DFT results

With DD-r²SCAN + one-dimensional multiphonon theory with HSE06 coupling, we obtain for a C interstitial defect (C_i) in monoclinic hafnia (space group No. 14) (μ_tot(q = +3) = 1 μB, μ_tot(q = +2) = 0 μB, q = +3 in a metastable atomic configuration) (remark: one charge is never the lowest (negative U); the host also self-traps holes; the repulsion is overstated; such values missed their lab check badly, and real capture can be far faster) a direct multiphonon capture cross-section at 300 K (hole capture at charge +2) of 1.1e-19 cm².